Calculations on Sr3AlAs3 in Cmce with r2SCAN+rVV10 and r2SCAN yield a position of the strongest Raman peak of 209 cm⁻¹, an area percentage of the strongest Raman peak of 18, an absolute Raman scattering efficiency of the strongest line of 410 ×10⁻⁹ per cm per sr, a summed Raman efficiency ΣS_i (all peaks) of 2300 ×10⁻⁹ per cm per sr and a mean ε_∞ of 7.72. Calculations on zinc silicate phase III with r²SCAN yield a position of the strongest Raman peak of 862 cm⁻¹, an area percentage of the strongest Raman peak of 31, an absolute Raman scattering efficiency of the strongest line of 33 ×10⁻⁹ per cm per sr, a summed Raman efficiency ΣS_i (all peaks) of 110 ×10⁻⁹ per cm per sr and a mean ε_∞ of 3.00. With r²SCAN, we obtain for chalcopyrite magnesium silicon nitride in I-42d, no. 122 a position of the strongest Raman peak of 631 cm⁻¹, an area percentage of the strongest Raman peak of 31, an absolute Raman scattering efficiency of the strongest line of 13 ×10⁻⁹ per cm per sr, a summed Raman efficiency ΣS_i (all peaks) of 42 ×10⁻⁹ per cm per sr and a mean ε_∞ of 4.16. Calculations on Cu2Al2SeS3 in C2, no. 5 with r²SCAN yield a position of the strongest Raman peak of 293 cm⁻¹, an area percentage of the strongest Raman peak of 45, an absolute Raman scattering efficiency of the strongest line of 950 ×10⁻⁹ per cm per sr, a summed Raman efficiency ΣS_i (all peaks) of 2100 ×10⁻⁹ per cm per sr and a mean ε_∞ of 6.23. With r²SCAN, we obtain for CaHfN2 in R-3m, no. 166 a position of the strongest Raman peak of 633 cm⁻¹, an area percentage of the strongest Raman peak of 77, an absolute Raman scattering efficiency of the strongest line of 570 ×10⁻⁹ per cm per sr, a summed Raman efficiency ΣS_i (all peaks) of 740 ×10⁻⁹ per cm per sr and a mean ε_∞ of 8.10. Calculations on Rb2TiSi6O15 in Cc with r²SCAN yield a position of the strongest Raman peak of 181 cm⁻¹, an area percentage of the strongest Raman peak of 8, an absolute Raman scattering efficiency of the strongest line of 13 ×10⁻⁹ per cm per sr, a summed Raman efficiency ΣS_i (all peaks) of 160 ×10⁻⁹ per cm per sr and a mean ε_∞ of 2.64. Calculations on AuPS2 in Pm with r2SCAN+rVV10 and r2SCAN yield a position of the strongest Raman peak of 113 cm⁻¹, an area percentage of the strongest Raman peak of 33, an absolute Raman scattering efficiency of the strongest line of 3100 ×10⁻⁹ per cm per sr, a summed Raman efficiency ΣS_i (all peaks) of 9500 ×10⁻⁹ per cm per sr and a mean ε_∞ of 7.15. Calculations on ordered SiSe0.5S1.5 in Cm, no. 8 with r2SCAN+rVV10 and r2SCAN yield a position of the strongest Raman peak of 389 cm⁻¹, an area percentage of the strongest Raman peak of 38, an absolute Raman scattering efficiency of the strongest line of 630 ×10⁻⁹ per cm per sr, a summed Raman efficiency ΣS_i (all peaks) of 1600 ×10⁻⁹ per cm per sr and a mean ε_∞ of 4.11. Calculations on CaGe4O9 in C2, no. 5 with r²SCAN yield a position of the strongest Raman peak of 569 cm⁻¹, an area percentage of the strongest Raman peak of 36, an absolute Raman scattering efficiency of the strongest line of 110 ×10⁻⁹ per cm per sr, a summed Raman efficiency ΣS_i (all peaks) of 310 ×10⁻⁹ per cm per sr and a mean ε_∞ of 3.27. Calculations on Bi2Ge3O9 in P63/m with r²SCAN yield a position of the strongest Raman peak of 70 cm⁻¹, an area percentage of the strongest Raman peak of 25, an absolute Raman scattering efficiency of the strongest line of 350 ×10⁻⁹ per cm per sr, a summed Raman efficiency ΣS_i (all peaks) of 1400 ×10⁻⁹ per cm per sr and a mean ε_∞ of 3.73. With r2SCAN+rVV10 and r2SCAN, we obtain for C5H4MgN2O5 in P21 a position of the strongest Raman peak of 3284 cm⁻¹, an area percentage of the strongest Raman peak of 8, an absolute Raman scattering efficiency of the strongest line of 66 ×10⁻⁹ per cm per sr, a summed Raman efficiency ΣS_i (all peaks) of 850 ×10⁻⁹ per cm per sr and a mean ε_∞ of 2.71. Calculations on NaZn(CO3)(OH) in Pc, no. 7 with r²SCAN yield a position of the strongest Raman peak of 3361 cm⁻¹, an area percentage of the strongest Raman peak of 22, an absolute Raman scattering efficiency of the strongest line of 46 ×10⁻⁹ per cm per sr, a summed Raman efficiency ΣS_i (all peaks) of 210 ×10⁻⁹ per cm per sr and a mean ε_∞ of 2.58. With r²SCAN, we obtain for Ba2MoO5 in Pna2_1, no. 33 a position of the strongest Raman peak of 814 cm⁻¹, an area percentage of the strongest Raman peak of 16, an absolute Raman scattering efficiency of the strongest line of 270 ×10⁻⁹ per cm per sr, a summed Raman efficiency ΣS_i (all peaks) of 1700 ×10⁻⁹ per cm per sr and a mean ε_∞ of 4.29. With r²SCAN, we obtain for barium selenite in P2_1/m, no. 11 a position of the strongest Raman peak of 803 cm⁻¹, an area percentage of the strongest Raman peak of 39, an absolute Raman scattering efficiency of the strongest line of 210 ×10⁻⁹ per cm per sr, a summed Raman efficiency ΣS_i (all peaks) of 540 ×10⁻⁹ per cm per sr and a mean ε_∞ of 3.19. With r²SCAN, we obtain for Y3WO6(BO3) in P63 a position of the strongest Raman peak of 837 cm⁻¹, an area percentage of the strongest Raman peak of 23, an absolute Raman scattering efficiency of the strongest line of 110 ×10⁻⁹ per cm per sr, a summed Raman efficiency ΣS_i (all peaks) of 480 ×10⁻⁹ per cm per sr and a mean ε_∞ of 4.09. With r²SCAN, we obtain for SbP3O9 in C222_1, no. 20 a position of the strongest Raman peak of 1285 cm⁻¹, an area percentage of the strongest Raman peak of 14, an absolute Raman scattering efficiency of the strongest line of 110 ×10⁻⁹ per cm per sr, a summed Raman efficiency ΣS_i (all peaks) of 770 ×10⁻⁹ per cm per sr and a mean ε_∞ of 3.00. With r²SCAN, we obtain for CaBi2TiO6 in R3, no. 146 a position of the strongest Raman peak of 80 cm⁻¹, an area percentage of the strongest Raman peak of 23, an absolute Raman scattering efficiency of the strongest line of 830 ×10⁻⁹ per cm per sr, a summed Raman efficiency ΣS_i (all peaks) of 3600 ×10⁻⁹ per cm per sr and a mean ε_∞ of 5.59. With r²SCAN, we obtain for AgZn2AlO4 in I-42m a position of the strongest Raman peak of 688 cm⁻¹, an area percentage of the strongest Raman peak of 52, an absolute Raman scattering efficiency of the strongest line of 98 ×10⁻⁹ per cm per sr, a summed Raman efficiency ΣS_i (all peaks) of 190 ×10⁻⁹ per cm per sr and a mean ε_∞ of 4.17. With r²SCAN, we obtain for AgGaSeS in Cc, no. 9 a position of the strongest Raman peak of 210 cm⁻¹, an area percentage of the strongest Raman peak of 45, an absolute Raman scattering efficiency of the strongest line of 2900 ×10⁻⁹ per cm per sr, a summed Raman efficiency ΣS_i (all peaks) of 6400 ×10⁻⁹ per cm per sr and a mean ε_∞ of 6.93. Calculations on half-Heusler TiIrSb with r²SCAN yield a position of the strongest Raman peak of 229 cm⁻¹, an area percentage of the strongest Raman peak of 94, an absolute Raman scattering efficiency of the strongest line of 5400 ×10⁻⁹ per cm per sr, a summed Raman efficiency ΣS_i (all peaks) of 5700 ×10⁻⁹ per cm per sr and a mean ε_∞ of 16.21. With r²SCAN, we obtain for Hf2N2Se in P6_3/mmc, no. 194 a position of the strongest Raman peak of 593 cm⁻¹, an area percentage of the strongest Raman peak of 34, an absolute Raman scattering efficiency of the strongest line of 1100 ×10⁻⁹ per cm per sr, a summed Raman efficiency ΣS_i (all peaks) of 3200 ×10⁻⁹ per cm per sr and a mean ε_∞ of 8.58. With r²SCAN, we obtain for YScGe2O7 in C2, no. 5 a position of the strongest Raman peak of 829 cm⁻¹, an area percentage of the strongest Raman peak of 18, an absolute Raman scattering efficiency of the strongest line of 54 ×10⁻⁹ per cm per sr, a summed Raman efficiency ΣS_i (all peaks) of 310 ×10⁻⁹ per cm per sr and a mean ε_∞ of 3.47. With r2SCAN+rVV10 and r2SCAN, we obtain for Cs2TeO3 in P321 a position of the strongest Raman peak of 767 cm⁻¹, an area percentage of the strongest Raman peak of 42, an absolute Raman scattering efficiency of the strongest line of 140 ×10⁻⁹ per cm per sr, a summed Raman efficiency ΣS_i (all peaks) of 330 ×10⁻⁹ per cm per sr and a mean ε_∞ of 2.88. With r²SCAN, we obtain for Sr2Cu2ZnO2Se2 in I4/mmm, no. 139 a position of the strongest Raman peak of 99 cm⁻¹, an area percentage of the strongest Raman peak of 50, an absolute Raman scattering efficiency of the strongest line of 670 ×10⁻⁹ per cm per sr, a summed Raman efficiency ΣS_i (all peaks) of 1300 ×10⁻⁹ per cm per sr and a mean ε_∞ of 6.51. Calculations on BaZrGe2O7 in C2, no. 5 with r²SCAN yield a position of the strongest Raman peak of 717 cm⁻¹, an area percentage of the strongest Raman peak of 14, an absolute Raman scattering efficiency of the strongest line of 54 ×10⁻⁹ per cm per sr, a summed Raman efficiency ΣS_i (all peaks) of 390 ×10⁻⁹ per cm per sr and a mean ε_∞ of 3.54. Calculations on lanthanum formate in R3m, no. 160 with r²SCAN yield a position of the strongest Raman peak of 3021 cm⁻¹, an area percentage of the strongest Raman peak of 22, an absolute Raman scattering efficiency of the strongest line of 90 ×10⁻⁹ per cm per sr, a summed Raman efficiency ΣS_i (all peaks) of 420 ×10⁻⁹ per cm per sr and a mean ε_∞ of 2.91. With r2SCAN+rVV10 and r2SCAN, we obtain for 2H-tungsten disulfide a position of the strongest Raman peak of 356 cm⁻¹, an area percentage of the strongest Raman peak of 59, an absolute Raman scattering efficiency of the strongest line of 2100 ×10⁻⁹ per cm per sr, a summed Raman efficiency ΣS_i (all peaks) of 3500 ×10⁻⁹ per cm per sr and a mean ε_∞ of 10.65. As measured, WS2 (3R, R3m) has an electronic permittivity of 6.8 (along c, from reflectance at 0.83 um, at liquid-nitrogen temperature). With r²SCAN, we obtain for Ca3Al2N4 in C2/c, no. 15 a position of the strongest Raman peak of 244 cm⁻¹, an area percentage of the strongest Raman peak of 13, an absolute Raman scattering efficiency of the strongest line of 35 ×10⁻⁹ per cm per sr, a summed Raman efficiency ΣS_i (all peaks) of 260 ×10⁻⁹ per cm per sr and a mean ε_∞ of 5.05. Calculations on ScGeSbO6 in P42nm with r²SCAN yield a position of the strongest Raman peak of 783 cm⁻¹, an area percentage of the strongest Raman peak of 20, an absolute Raman scattering efficiency of the strongest line of 56 ×10⁻⁹ per cm per sr, a summed Raman efficiency ΣS_i (all peaks) of 280 ×10⁻⁹ per cm per sr and a mean ε_∞ of 4.20. With r2SCAN+rVV10 and r2SCAN, we obtain for InAsSe3 in Cmc2_1, no. 36 a position of the strongest Raman peak of 102 cm⁻¹, an area percentage of the strongest Raman peak of 19, an absolute Raman scattering efficiency of the strongest line of 16000 ×10⁻⁹ per cm per sr, a summed Raman efficiency ΣS_i (all peaks) of 87000 ×10⁻⁹ per cm per sr and a mean ε_∞ of 11.97. With r²SCAN, we obtain for cubic silver oxide a position of the strongest Raman peak of 436 cm⁻¹. With r2SCAN+rVV10 and r2SCAN, we obtain for Ba2SiTe4 in P2_1/m, no. 11 a position of the strongest Raman peak of 159 cm⁻¹, an area percentage of the strongest Raman peak of 46, an absolute Raman scattering efficiency of the strongest line of 4200 ×10⁻⁹ per cm per sr, a summed Raman efficiency ΣS_i (all peaks) of 9100 ×10⁻⁹ per cm per sr and a mean ε_∞ of 6.48.